{"formula": "tetragonal HfGaAl", "sg": "P4/nmm", "xc": "PBEsol", "remark": "without LO-TO splitting", "highest-frequency Γ mode without LO–TO splitting [cm-1]": 336}
{"formula": "tetragonal TiVRu2Si4", "sg": "P4/mmm", "xc": "PBEsol", "remark": "without LO-TO splitting", "highest-frequency Γ mode without LO–TO splitting [cm-1]": 380}
{"formula": "WPtAu", "sg": "I4mm", "xc": "PBEsol", "remark": "without LO-TO splitting", "highest-frequency Γ mode without LO–TO splitting [cm-1]": 183}
{"formula": "cubic ordered Al0.75Ga0.25", "sg": "Pm-3m", "xc": "PBEsol", "remark": "without LO-TO splitting", "highest-frequency Γ mode without LO–TO splitting [cm-1]": 295}
{"formula": "monoclinic SbS2", "sg": "C2/m", "xc": "rVV10", "remark": "without LO-TO splitting", "highest-frequency Γ mode without LO–TO splitting [cm-1]": 443}
{"formula": "tetragonal TaIrRhZn", "sg": "I-4m2", "xc": "r2SCAN", "remark": "without LO-TO splitting", "highest-frequency Γ mode without LO–TO splitting [cm-1]": 203}
{"formula": "orthorhombic BaSr2S3", "sg": "Immm", "xc": "N12", "remark": "without LO-TO splitting", "highest-frequency Γ mode without LO–TO splitting [cm-1]": 219}
{"formula": "hexagonal InFeO3", "case": "under an applied pressure of 3 GPa", "xc": "MACE-MPA-0 (machine-learned potential)", "remark": "not the ground state; without LO-TO splitting", "highest-frequency Γ mode without LO–TO splitting [cm-1]": 542}
{"formula": "monoclinic CaGaH5", "sg": "P2_1", "case": "+1% biaxial strain parallel to (001)", "xc": "HSE06", "remark": "without LO-TO splitting", "highest-frequency Γ mode without LO–TO splitting [cm-1]": 1947}
{"formula": "tetragonal Ba2SrRuO6", "sg": "I4/m", "xc": "PET-OMat-S (machine-learned potential)", "remark": "not the ground state; without LO-TO splitting", "highest-frequency Γ mode without LO–TO splitting [cm-1]": 690}
{"formula": "cubic TiNiCuAl", "sg": "F-43m", "xc": "r2SCAN", "remark": "without LO-TO splitting", "highest-frequency Γ mode without LO–TO splitting [cm-1]": 316}
{"formula": "ZrMo2C", "sg": "P63/mmc", "xc": "PBEsol", "remark": "without LO-TO splitting", "highest-frequency Γ mode without LO–TO splitting [cm-1]": 637}
{"formula": "trigonal Cd3Hg2Zn3S8", "sg": "P3m1", "case": "-1% biaxial strain parallel to (0001)", "xc": "PET-MAD-S 1.6+D3(BJ) (machine-learned potential)", "remark": "without LO-TO splitting", "highest-frequency Γ mode without LO–TO splitting [cm-1]": 345}
{"formula": "hexagonal Zr2Se", "sg": "P6_3/mmc", "case": "+1.5% biaxial strain parallel to (11-20)", "xc": "PBEsol", "remark": "without LO-TO splitting", "highest-frequency Γ mode without LO–TO splitting [cm-1]": 234}
{"formula": "orthorhombic In2BiSbS6", "sg": "Pmn2_1", "case": "-0.75% biaxial strain parallel to (100)", "xc": "HSE06", "remark": "without LO-TO splitting", "highest-frequency Γ mode without LO–TO splitting [cm-1]": 338}
{"formula": "tetragonal Pd2CuSn", "sg": "I4/mmm", "case": "-1.5% biaxial strain parallel to (010)", "xc": "PBEsol", "remark": "without LO-TO splitting", "highest-frequency Γ mode without LO–TO splitting [cm-1]": 203}
{"formula": "Sc2RhNi", "sg": "P4/mmm", "xc": "MACE-MPA-0 (machine-learned potential)", "remark": "without LO-TO splitting", "highest-frequency Γ mode without LO–TO splitting [cm-1]": 254}
{"formula": "rhombohedral Lu6CoO12", "sg": "R-3", "xc": "r2SCAN", "remark": "without LO-TO splitting", "highest-frequency Γ mode without LO–TO splitting [cm-1]": 613}
{"formula": "NaAlZrO4", "sg": "I-4", "xc": "r2SCAN", "remark": "without LO-TO splitting", "highest-frequency Γ mode without LO–TO splitting [cm-1]": 837}
{"formula": "orthorhombic Ru2CuAl3", "sg": "Cmmm", "case": "at the lattice parameters of Ru2AuAl3", "xc": "HSE06", "remark": "without LO-TO splitting", "highest-frequency Γ mode without LO–TO splitting [cm-1]": 362}
{"formula": "cubic Ca6HfO8", "sg": "Fm-3m", "xc": "HISS", "remark": "without LO-TO splitting", "highest-frequency Γ mode without LO–TO splitting [cm-1]": 646}
{"formula": "cubic Eu2FeH6", "sg": "Fm-3m", "case": "(001)-plane biaxial strain: +1%, cell clamped out of plane", "xc": "PBEsol", "remark": "without LO-TO splitting", "highest-frequency Γ mode without LO–TO splitting [cm-1]": 1601}
{"formula": "Zn3CoN", "sg": "P4/mmm", "case": "-2% uniaxial strain along [001]", "xc": "SevenNet-0 (machine-learned potential)", "remark": "without LO-TO splitting", "highest-frequency Γ mode without LO–TO splitting [cm-1]": 745}
{"formula": "rhombohedral Sc3InAlN5", "sg": "R3m", "xc": "r2SCAN", "remark": "without LO-TO splitting", "highest-frequency Γ mode without LO–TO splitting [cm-1]": 701}